## SrP₂ [P2₁/c, No. 14], substitutional Te on the P site (Te_P) (site 2 of 3), 1 out of 24
HSE06 results
remark: doubtful: it includes the strain energy of another functional's geometry
substitution energy: 0.94 eV

## CaGeO₃ wollastonite, substitutional Mn on the Ge site (Mn_Ge) (site 2 of 3), 1 out of 6
WC results
remark: doubtful: it includes the strain energy of another functional's geometry
substitution energy: 1.22 eV

## Ca₂TeCl₂ [P3̄m1, No. 164], substitutional Se on the Te site (Se_Te), 1 out of 6
PBEsol results
substitution energy: -0.66 eV

## PbSn2HgTe4 [Pmmm], Sb substituting for Sn, 1 in 8
PET-OMat-S (machine-learned potential) results
substitution energy: 0.44 eV

## alpha-P₃N₅ [C2/c, No. 15], substitutional Se on the N site (Se_N) (site 2 of 3), 1 out of 20
r2SCAN results
substitution energy: 5.03 eV

## ScInAlN₃ [P3m1, No. 156], substitutional Zn on the In site (Zn_In) (site 1 of 2), 1 out of 6
SevenNet-l3i5 (machine-learned potential) results
substitution energy: 0.63 eV

## fcc Co, substitutional Sc atom (Sc_Co), 1 out of 27
GAM results
substitution energy: 0.57 eV

## RuRh2NiAl4 [Amm2], Co substituting for Ni, 1 in 4
HSE06 results
substitution energy: 0.47 eV

## Sc₃In₃Ga₂N₈ [P2/m, No. 10], substitutional Mg on the Ga site (Mg_Ga) (site 2 of 2), 1 out of 4
mBEEF results
remark: doubtful: the cell isn't fully relaxed
substitution energy: -0.94 eV

## NaCl-type InAs, substitutional Mo on the In site (Mo_In), 1 out of 16
r2SCAN results
remark: doubtful
substitution energy: 0.75 eV

## TiMo₅Al₂ [R3̄m, No. 166], substitutional Zn on the Al site (Zn_Al), 1 out of 8
HSE06 results
remark: doubtful: it includes the strain energy of another functional's geometry
substitution energy: 1.20 eV

## Ir₂Pt [P3̄m1, No. 164], substitutional Ni on the Pt site (Ni_Pt), 1 out of 9
PBEsol results
substitution energy: -0.21 eV